DFT results

Crystal & Symmetry & Method & Reflectance (450 nm) [%] & Reflectance (550 nm) [%] & Reflectance (633 nm) [%] & Reflectance (650 nm) [%] \\
\hline
Mg₂Rh₅AlB₂ & P4/mbm & DFT-r2SCAN & 46 & 46 & 49 & 49 \\
C14 Laves phase GdOs₂ & - & DFT-r2SCAN & 57 & 60 & 64 & 64 \\
AlZr₄Se₈ & F4̄3m & DFT-r2SCAN & 38 & 34 & 26 & 25 \\
Sr6Ag5 & Immm & DFT-r2SCAN & 43 & 44 & 53 & 54 \\
SrPdIn & C2/m & DFT-r2SCAN & 45 & 60 & 68 & 69 \\
Sn6As2Te3Se & C2/m & r2SCAN+rVV10 & 71 & 74 & 74 & 74 \\
Y₂Rh₁₂P₇ & P3̄ & DFT-r2SCAN & 50 & 49 & 51 & 51 \\
Cu₃MgCo₄O₁₂ & Im3̄ & r2SCAN+U & 33 & 37 & 32 & 32 \\
CaAu₄Al₂ & I4/mmm & DFT-r2SCAN & 59 & 66 & 68 & 69 \\
Sr₂Pd₃PtGe₄ & P4̄m2 & DFT-r2SCAN & 47 & 64 & 70 & 70 \\
Sc₄Ir₃Pd & P4/mmm & DFT-r2SCAN & 34 & 51 & 63 & 64 \\
MnFeN₂ & R3m & DFT-r2SCAN & 44 & 44 & 48 & 47 \\